Simulation summary

| Formula | Symmetry | Theory | Remark | Result | measured |
|---|---|---|---|---|---|
| hexagonal Sm3CuSnS7 (samarium copper tin sulfide) | P63 | DFT-r2SCAN | - | CBM effective mass 0.93 m₀ | - |
| orthorhombic CsTm2Cu3Se5 (cesium thulium copper selenide) | Cmcm | r2SCAN shifted to the HSE06 gap | 4f levels left out | theoretical absorption onset relative to the band gap 0.29 eV; lowest photon energy with direct absorption coefficient α_dir ≥ 10 μm⁻¹ 2.84 eV; α at 589 nm (direct transitions only) 0.00 per μm; ideal solar conversion efficiency of a 0.5 micron thick PV cell without phonon-assisted absorption 12.6 % | - |
| SrHBr3 | Pna21 | r2SCAN+rVV10 | - | H–Br nearest-neighbor distance 1.50 angstrom; Sr–Br nearest-neighbor distance 3.06 angstrom | - |
| orthorhombic Ce3HfO7 (cerium hafnium oxide) | Cmcm | r2SCAN+U | - | PDOS(EF) of cerium 5d orbitals per eV per atom of Ce 0.014; PDOS(EF) of cerium 4f orbitals per eV per atom of Ce 4.08; PDOS(EF) of hafnium 5d orbitals per eV per atom of Hf 0.022; PDOS(EF) of oxygen 2p orbitals per eV per atom of O 0.019 | - |
| monoclinic Bi3SbSe3 | P21/m | r2SCAN+rVV10 | - | me* at 13° from [101] 0.23 m₀; me* perpendicular to that axis 0.21 m₀ | - |
| monoclinic Ba-Ag-Ga compound BaAg3Ga2 | C2/m | DFT-r2SCAN | - | unscreened plasma frequency 3.71 eV; rms Fermi velocity ⟨v_F²⟩^(1/2) 4.90 ×10⁵ m/s; ρλ 19.1 ×10⁻¹⁶ Ω m²; ωp,min 2.87 eV; max. plasma freq. 4.52 eV; ρ0λ along the best axis 13.5 ×10⁻¹⁶ Ω m² | - |
| Mg4BiSbN | Cmcm | DFT-r2SCAN | - | average Bader volume of Mg 6.2 Å³; average Bader volume of Bi 46.9 Å³; average Bader volume of Sb 46.6 Å³; average Bader volume of N 20.5 Å³ | - |
| trigonal GdCoTeO6 | P-31c | DFT-HSE06 | - | largest absolute integrated magnetization in any Gd atomic sphere 6.89 μB | - |
| cubic WO3 (tungsten oxide) | Im-3 | DFT-r2SCAN | - | pressure coefficient of the band gap dE_g/dP 144 meV/GPa; theoretical derivative of the band gap with respect to ln V -6.53 eV; theoretical slope of the minimum direct gap vs. ln(V/V0) -6.43 eV; hydrostatic bulk modulus 45.3 GPa | WO3 (P21/c): bulk modulus = 27 GPa |
| Sc2RuZn | P4/mmm | DFT-r2SCAN | - | average interband ε₂ between 800 and 2500 nm 14 | - |
| cubic La3Mn4Si4 (lanthanum manganese silicide) | I-43m | DFT-r2SCAN | - | PDOS(EF) of lanthanum 5d orbitals per eV per atom of La 0.39; PDOS(EF) of lanthanum 4f orbitals per eV per atom of La 0.079; PDOS(EF) of manganese 3d orbitals per eV per atom of Mn 0.53; PDOS(EF) of silicon 3p orbitals per eV per atom of Si 0.27 | - |
| orthorhombic Ag2CdF4 (silver cadmium fluoride) | Cmmm | DFT-r2SCAN | - | number of electrons in occupied 4d states per Ag atom 10; occupied Ag 4d band center relative to the valence band maximum -1.22 eV; number of electrons in occupied 4d states per Cd atom 10; occupied Cd 4d band center relative to the valence band maximum -6.97 eV; number of electrons in occupied 2p states per F atom 5.7; occupied F 2p band center relative to the valence band maximum -3.97 eV | - |